{"compound": "an extra In atom in hydrogenated amorphous silicon carbonitride (SiCN:H) with 21% H", "system": "charge +2, mean over cells' lowest sites", "method": "r²SCAN", "remark": "the glass is a bond-switching model; the guest binds to a flaw of the glass in some cells; charge or spin leaves the guest in some cells", "Q_B(In) [e]": 0.94, "total magnetisation [μ_B]": 1}
{"compound": "encounter complex in the gas-phase protolytic reaction of MoO(NH2)3Cl with NH3 yielding MoO(NH2)4 and HCl", "system": "multiplicity = 1", "method": "ωB97X-D3(BJ)", "d(Mo–Cl) for the bond broken by the reaction [Å]": 2.55, "Mayer bond index of the Mo-Cl bond that the reaction cleaves": 0.75, "d(H–N) for the bond broken by the reaction [Å]": 1.02, "Mayer bond index of the H-N bond that the reaction cleaves": 0.95, "Mo-N bond distance (bond that forms during the reaction) [Å]": 2.35, "Mo-N MBO (bond formed on reaction)": 0.39}
{"compound": "single Ge adatom on θ-TaN(0001) carrying a complete NH layer on the next N sites", "method": "r2SCAN+rVV10", "remark": "this method missed its lab check on barriers; the program warned about an electronic state; the slab's magnetism may be an artefact; an idealized termination", "minimum activation energy for surface diffusion by hopping [eV]": 0.536}
{"compound": "detachment of the CH2CH2CHCHCH2CHCHCH ring from Pt(cyclo[CH2CH2CHCHCH2CHCHCH])(CH3)2* on Pt(111), with the ring and Pt(CH3)2 both remaining adsorbed", "method": "harmonic transition-state theory on rev-vdW-DF2", "remark": "this method missed its lab check on barriers; an adsorbate's ring lies on the surface, and has nearly left its metal", "log10 k_f(200 °C) in s⁻¹": 7.3, "log10 k_f(300 °C) in s⁻¹": 8.4, "log10 k_f(400 °C) in s⁻¹": 9.2}
{"compound": "aqueous conversion of [Zr(C2H3O2)2(OH)3]⁻ (pentagonal bipyramidal, singlet, ligand bound by 4 carboxyl O) to [Zr(C2H3O2)2(OH)3(H2O)]⁻ (octahedral, singlet, ligand bound by 2 carboxyl O)", "system": "balanced by liquid water; ligand, in any protonation state: acetate", "method": "ωB97M-V/SMD//B3LYP-D4 with 12 explicit outer waters and a learned potential's vibrations", "remark": "not checked against measurements; unsure by about 10 kJ/mol", "ΔG°(25 °C) [kJ/mol]": 1.0}
{"compound": "insertion channel of the gas-phase GeH2 + RhH(CO)4 reaction leading to Rh(GeH3)(CO)4", "method": "r2SCAN-D4//ωB97X-D3(BJ)", "remark": "the same calculation in ωB97M-V missed its lab check on activation energies; a lower saddle may exist", "ΔH‡ (298 K, singlet path, vs. separated reactants) [kJ/mol]": -79.4}
{"compound": "the aqueous oxidation of the Ge-Ge bond of Ge(GeH3)3-GeH3 (a cluster model of germanium) by peracetic acid with HF", "system": "3 further explicit waters, etchant at 1 mol/L, its parts already together, one-step oxidation", "method": "ωB97M-V/SMD//B3LYP-D4", "remark": "this method missed its lab check; probably too high, as this functional overestimates saddles with a long O-O bond", "Gibbs free energy of activation from the separated reactants, 2 × Ge–O formed, Ge–Ge and O–O broken, T = 25 °C [kJ/mol]": 151.5}
{"compound": "gas-phase dissociation MnCp(C2H4)(CO)2 → MnCp(C2H4)(CO) + CO", "method": "B2GP-PLYP-D3(BJ)//ωB97X-D3(BJ)", "remark": "not checked against measurements; the double hybrid and the other functionals disagree; a ground state's spin is unsure; spin-contaminated", "ΔE_diss(0 K) [eV]": 2.89}
{"compound": "reaction Rh(Cp)* → Rh(cyclo[CCHCHCHCH])* + H* on Rh(100)", "method": "rev-vdW-DF2", "remark": "this method missed its lab check", "E_TS − E_IS, with the adsorbed reactant as initial state [eV]": 0.81}
{"compound": "In-Ga-Zn oxide (amorphous, 1:3:6 metal atomic ratio)", "system": "O atom (bonded to 1 Ga and 3 Zn at 1.85 to 2.08 Å), quenched sample no. 6, free of defects", "method": "LAK on r2SCAN geometries", "remark": "such values missed their lab check; a learned potential made the glass", "¹⁷O quadrupolar coupling constant C_Q [MHz]": -3.86}
{"compound": "MoS2 (2H polytype, P63/mmc) containing 7.7×10²⁰ Cl atoms per cm³ on 2.08% of its S lattice sites", "system": "layered bulk, q = 0 dopants in a periodic supercell, cell fixed at the host r2SCAN+rVV10 lattice, dopant site m, spin-orbit coupling not included", "method": "r2SCAN on r2SCAN+rVV10 geometries", "remark": "not checked against measurements; another form is close in energy, and other methods may prefer it", "proportion of the CBM wavefunction residing on Cl [%]": 1.5, "exchange splitting of the conduction band minimum (minority minus majority spin) [eV]": 0.053}
{"compound": "hafnium(IV) oxide", "space_group": "No. 29", "system": "titanium-on-hafnium substitution paired with hydrogen at an interstitial site, C1 geometry, q = +2", "method": "HSE06 at r2SCAN's lattice", "H-O bond distance at the defect site [Å]": 0.969, "d(H···O) from the defect H to the closest acceptor it faces [Å]": 1.857}
{"compound": "otherwise clean Si(001)-2×1", "system": "band of the Si-H stretch of SiH bonded to two Ge and Si (one mode per cell) at the reacting site after the step SiH2* → SiH* + H* (bridging neighbouring atoms of two dimers in one row (Ge and Ge)), 2.4 nm² cell", "method": "PBEsol", "remark": "the product may have lower forms", "harmonic frequency [cm-1]": 1973}
{"compound": "OH/H-terminated AlN(10-10) (one OH per surface Al, one H per surface N)", "system": "etch step *Al + *OH + HF(g) + HF(g) → *Al-F + HF(g) + H2O(g) (HF turning OH into H2O, with a second HF as the proton's relay), simulation cell of 0.93 nm²", "method": "RPBE//r2SCAN+rVV10", "remark": "not checked against measurements; the surface is metastable, as it has a lower form", "energy change on co-adsorbing the two unreacted molecules (negative means bound) [eV]": -0.74, "net energy change from isolated reactants to isolated products [eV]": -0.51, "reaction energy from separated reactants to separated products at the most favorable site found [eV]": -0.51, "relative energy of the adsorbed product state (separated reactants = 0) [eV]": -0.46, "energy required to desorb both gaseous products [eV]": -0.05}
{"compound": "reaction HI* → H* + I* on Si-terminated TaSi2(10-12) precovered with 7.9 Si per nm²", "system": "in-plane cell area 1.53 nm²", "method": "optB88-vdW//rev-vdW-DF2", "remark": "the same calculation in rev-vdW-DF2 missed its lab check on clean surfaces' barriers", "E_TS − E_IS, with the adsorbed reactant as initial state [eV]": 0.08, "apparent activation barrier, referenced to the gas-phase reactant [eV]": -0.35, "ΔE_TS relative to the clean surface (gas-phase reference for both) [eV]": -0.02}
{"compound": "the reaction AlH2(iPr-amd)* → AlH(iPr-amd)* + H* on Al/Cu-terminated η2-CuAl(001) (axes b < c < a)", "system": "iPr-amd: N,N'-diisopropylacetamidinate", "method": "harmonic transition-state theory on optB88-vdW//rev-vdW-DF2", "remark": "the same calculation in rev-vdW-DF2 missed its lab check on barriers", "log10 k_f(200 °C) in s⁻¹": 3.5, "log10 k_f(300 °C) in s⁻¹": 5.3, "log10 k_f(400 °C) in s⁻¹": 6.6, "300 °C reverse rate constant per site at unit coverages, log10(k/s⁻¹)": 4.2, "log10 of the reaction probability per gas-surface collision at 300 °C": 0.0}
{"compound": "α-aluminum(III) oxide", "system": "gallium-on-aluminum substitution paired with a magnesium-on-aluminum substitution, charge 0, spin 1/2, about C1 symmetry, nucleus: O with 3 Al at 1.86 to 1.95 Å and 1 Ga at 2.08 Å, 2.54 Å from the atom with the most spin", "method": "r2SCAN on HSE06 geometries", "¹⁷O nuclear quadrupole coupling e²Qq/h [MHz]": 2.44, "∫(ρ↑ − ρ↓) dV over the atom's Voronoi cell [electrons]": 0.055}
{"compound": "the gas-phase dissociative electron attachment e⁻ + GaMe2Ph → GaMePh + CH3⁻", "method": "CCSD(T)//ωB97X-D3(BJ)", "remark": "not checked against measurements", "thermodynamic threshold energy at 0 K [eV]": 3.26}
{"compound": "In-Ga-Zn oxide (amorphous, 1:2:1 metal atomic ratio)", "system": "O atom (bonded to 2 Ga and 1 Zn; to 2 Ga and 2 Zn without the defect; 2.77 Å from the defect) at interstitial H (charge -1; as H on metal; nearest metals Ga at 1.6 Å, Zn at 2.2 Å, Zn at 2.6 Å, Ga at 3.1 Å and Ga at 3.2 Å)", "method": "HSE06 on r2SCAN geometries", "remark": "such values missed their lab check; a learned potential made the glass; usually not the lowest form at this charge; includes a lasting rearrangement of the glass", "¹⁷O quadrupolar coupling constant C_Q [MHz]": -4.60}
{"compound": "(10-14) facet of MgCl2", "system": "ligand transfer Cl* + Sn(acac)2 → acac* + SnCl(acac), which hands acac to a top Mg atom (originally bonded to 5 Cl), surface area of 1.56 nm² per cell", "method": "RPBE//r2SCAN+rVV10", "remark": "not checked against measurements", "energy of the most strongly bound state found relative to the separated reactants [eV]": -0.37, "energy of the separated products relative to the most strongly bound state found [eV]": -0.06}
{"compound": "Ag(111) (clean surface)", "system": "ordered monolayer of the carboxylic acid C3H6O2 (R-COOH → RCOO* + ½ H2, R = ethyl), 5.56 molecules/nm², 2 per cell", "method": "r2SCAN+rVV10 on rev-vdW-DF2 geometries", "remark": "this kind of calculation missed its lab check; such changes were mostly too negative", "ΔΦ [eV]": -0.15}
{"compound": "germanium-I", "system": "manganese at an interstitial site, at the measured lattice, charge +1, spin 2, about C3v symmetry, nucleus: Ge with 4 Ge at 2.45 Å, 4.91 Å from the atom with the most spin", "method": "r2SCAN on HSE06 geometries", "remark": "the isotropic part lacks core polarization", "isotropic hyperfine coupling A_iso of the ⁷³Ge nucleus [MHz]": 4.46, "anisotropic ⁷³Ge hyperfine coupling constant b (A∥ = a + 2b) [MHz]": -0.11}
{"compound": "one O atom on free-standing graphene with a six-atom hole (one ring)", "method": "r2SCAN+rVV10", "remark": "r2SCAN+rVV10 missed the one such barrier measured; a lower site may be missing; the atom falls into the opening, which then holds it; leaving the opening costs more", "E_a for sheet penetration from the landing site [eV]": 0.00}
{"compound": "wurtzite ZnO, clean (10-10) surface", "system": "ordered monolayer of the alcohol C18H38O (R-OH → RO* + H*, R = octadecyl, H* on a surface anion), 4.47 molecules/nm², 3 per cell", "method": "r2SCAN+rVV10 on rev-vdW-DF2 geometries", "remark": "not checked against measurements; protons moved, so the layer isn't quite the equation's product", "monolayer formation energy per molecule from the uncoated substrate and the vapor (negative values favorable) [eV]": -3.00}
{"compound": "MoCl5 adsorbed on bare bixbyite In2O3(111)", "system": "coverage 0.56 per nm², reacted: split into MoOCl3 (with O from the surface, on In and O) and 2 × Cl (on In), 2 Mo-Cl bonds opened", "method": "r2SCAN+rVV10", "remark": "not checked against measurements; other products may be lower", "E_ads for reactive adsorption from the gas phase (negative if exothermic) [eV]": -5.82}
{"compound": "(010) β-Ga2O3 hydroxylated to 5.8 bridging and 5.8 terminal OH/nm²", "system": "C atom (in C9H21O3Ti; bonded to H, O and 2 C; C-O 1.41 Å, C-C 1.52 Å) of the adsorbed product of the step O-H* + Ti(OiPr)4 → O-Ti(OiPr)3* + iPrOH, at a coverage of 0.73/nm²", "method": "r2SCAN+rVV10", "remark": "the product may have lower forms", "C–H bond length [Å]": 1.10, "Δz above the uppermost heavy atom of the adsorbate-free surface [Å]": 2.7}
{"compound": "amorphous In-Ga-O with In:Ga = 1:1", "system": "H atom (of a hydroxyl; nearest O at 0.996 and 1.60 Å; its O has Ga at 1.87 Å (which has 4 O), In at 2.16 Å (5 O)) at interstitial H (charge +1; as a hydroxyl; nearest metals Ga at 2.3 Å, Ga at 2.5 Å, In at 2.7 Å, In at 2.8 Å and Ga at 3.3 Å)", "method": "LAK on r2SCAN geometries", "remark": "such values missed their lab check, which had only other elements; a learned potential made the glass; includes a lasting rearrangement of the glass", "C_Q (e²qQ/h) of ²H [MHz]": 0.197, "asymmetry parameter η of the electric field gradient tensor": 0.10}
{"compound": "Ru(PF3)2 on Ru/Si-terminated CsCl-type RuSi(110) precovered with 6.2 P atoms per square nanometre", "system": "in-plane cell area 0.97 nm²", "method": "RPBE//rev-vdW-DF2", "remark": "the same calculation in rev-vdW-DF2 missed its lab check on clean surfaces; the surface itself rearranges; the layer rearranges into a higher form than its reference, and a lower one may exist", "reaction energy to form it from solid ruthenium and gaseous HF, PH3 and H2 [eV]": -2.85, "ΔE_ads relative to the clean surface (positive = weaker adsorption) [eV]": -0.06}
{"compound": "rhodium cluster (5 atoms) on SiO2 (α-cristobalite, (101) surface, 4.9 NH2 per nm²)", "system": "most stable configuration found, no reaction with the surface", "method": "rev-vdW-DF2", "remark": "the same calculation in r2SCAN+rVV10 missed its lab check; the surface is metastable, as it has a lower form", "energy gain per atom on clustering of isolated adatoms (positive if clustering is favourable) [eV]": 1.08, "formation energy per atom relative to the bulk metal [eV]": 2.56, "E_b/n relative to isolated gas-phase atoms (positive = bound) [eV]": 3.55}
{"compound": "SiH3CH3 adsorbed on the mixed cobalt/silicon-terminated (100) face of CoSi already covered with 4.3 PF3 species per square nanometer", "system": "in-plane cell area 1.17 nm²", "method": "RPBE//rev-vdW-DF2", "remark": "the same calculation in rev-vdW-DF2 missed its lab check on clean surfaces; it may split as it lands", "ΔE_ads relative to the clean surface (positive = weaker adsorption) [eV]": 0.49}
{"compound": "single Al atom adsorbed on clean RuO2(110)", "system": "before reaction with the surface", "method": "RPBE", "remark": "the same calculation in r2SCAN+rVV10 missed its lab check; the slab's magnetism may be an artefact", "atomic binding energy to the surface, referenced to the atom in vacuum (positive if bound) [eV]": 3.91}
{"compound": "amorphous Ga-Zn oxide (Ga:Zn = 1:1)", "system": "O atom (bonded to 2 Ga and 2 Zn at 1.89 to 2.16 Å), defect-free, quenched sample 5", "method": "LAK on r2SCAN geometries", "remark": "such values missed their lab check; a learned potential made the glass", "¹⁷O quadrupolar coupling constant C_Q [MHz]": -3.40}